DFT results

Task: estimate the MS2 result for Mg2Ge3O8 (C2/m, no. 12) (remark: doubtful).
Answer: directional harmonic mean hole mass ⟨1/mh*⟩⁻¹ 2.571 m₀

Q: What does PBEsol give for Al replacing Co (Al_Co) in L12 VCo3 (substituted fraction x = 1/24)?
A: The near-Fermi-level density of states (DOS, window half-width ≈ 0.4 eV) is 0.959 states/eV per atom.

Task: estimate the SG4 result for YAuO2 (R-3m).
Answer: effective mass of electrons 0.40 m₀

Q: What does HISS give for the (010) facet of Li5NBr2 (Immm, no. 71) (12.0 Å slab) (remark: doubtful: it includes the strain energy of another functional's geometry)?
A: The E_surf is 0.38 J m⁻².

Task: estimate the rev-vdW-DF2 result for Sr2Ag2In intermetallic (C2/c, no. 15) (remark: doubtful: it includes the strain energy of another functional's geometry).
Answer: ΔEf -0.37 eV per atom

Task: estimate the HSE06 result for the (11-20) facet of ScZrCu4Ga2 intermetallic (P-6m2, no. 187) (8.3 Å slab) (remark: doubtful: it includes the strain energy of another functional's geometry).
Answer: E_surf 1.78 J m⁻²

Q: What does LDA+SOC give for the (110) facet of NpSe (neptunium monoselenide) (Fm-3m, no. 225) (10.1 Å slab)?
A: The net magnetic moment μ is 1.74 μB/atom.

Q: What does LDA give for monoclinic zirconium(IV) oxide?
A: The theoretical maximum bandgap in the neighbourhood of the Fermi energy is 3.604 eV and the theoretical gap between the highest occupied and lowest unoccupied levels is 3.604 eV.
When it is measured, the band gap is 5.83 eV (monoclinic, direct).